DFT results

Crystal  Symmetry  Method  Result
Ta5VSb2  P-4m2  r²SCAN  Ta–V nearest-neighbor distance 2.59 angstrom; smallest tantalum–tantalum separation d_min 2.62 angstrom; Ta–Sb nearest-neighbor distance 2.88 angstrom
Rh2NiCr  P4/mmm, #123  r²SCAN  reflectivity at 450 nm 72 %; reflectivity at 550 nm 68 %; reflectivity at 633 nm 66 %; reflectivity at 650 nm 65 %
GaAg2Ca  R-3m, #166  r²SCAN  imaginary part of the dielectric constant due to interband transitions at 0.5 eV 50; imaginary part of the dielectric constant due to interband transitions at 0.75 eV 65; imaginary part of the dielectric constant due to interband transitions at 1 eV 25; imaginary part of the dielectric constant due to interband transitions at 1.25 eV 13; imaginary part of the dielectric constant due to interband transitions at 1.5 eV 7.8; imaginary part of the dielectric constant due to interband transitions at 2 eV 4.1
GaCuGeTe4  I-4, #82  r2SCAN shifted to the HSE06 gap + SOC  index of refraction at 589 nm for light polarized perpendicular to the c-axis 3.87; refractive index nc at 589 nm 3.72
Ti4SiPN2  P-6m2, #187  r²SCAN  ρλ along the worst axis 25.6 ×10⁻¹⁶ Ω m²
GaZnSc  P6_3/mmc, #194  r²SCAN  ħω_p 4.27 eV; root-mean-square Fermi velocity 4.25 ×10⁵ m/s; ρλ 13.4 ×10⁻¹⁶ Ω m²; lowest plasma frequency ωp 3.81 eV; maximum plasma frequency 4.49 eV; ρλ product along the best axis 12.8 ×10⁻¹⁶ Ω m²
Pt2Mg4Sr  P4_2/mnm, #136  r²SCAN  unsigned quadrupole coupling constant (QCC) of Mg 8.84 MHz; position of the highest-frequency peak in the magnesium NQR spectrum 2.55 MHz
PtPdMgSc  F-43m, #216  r²SCAN  bulk modulus B 127 GPa
ZnMnY2C  P4/mmm, #123  r²SCAN  principal EFG component Vzz at the Y site -17.4 ×10²¹ V/m²; EFG asymmetry parameter η at the Y site 0.24; principal EFG component Vzz at the Mn site -17.8 ×10²¹ V/m²; EFG asymmetry parameter η at the Mn site 0.00; unsigned quadrupole coupling constant (QCC) of Mn 142 MHz; position of the highest-frequency peak in the manganese NQR spectrum 42.6 MHz
AuMg2Sr2  C2/c, #15  r²SCAN  elastic constant C46 1.6 GPa
zinc metasilicate  Ibam, #72  r²SCAN  m*_DOS (electrons) 0.45 m_0; effective conduction band density of states (300 K) 7.5e+18 cm⁻³; spacing of the two lowest CBs 2.68 eV; effective mass of a hole (m*h) 9.8 m_0; density-of-states mass md* for holes 14 m_0; effective valence band density of states (300 K) 1.3e+21 cm⁻³
RbCr2PaO8  C2/m  r²SCAN  E_f -2.49 eV atom⁻¹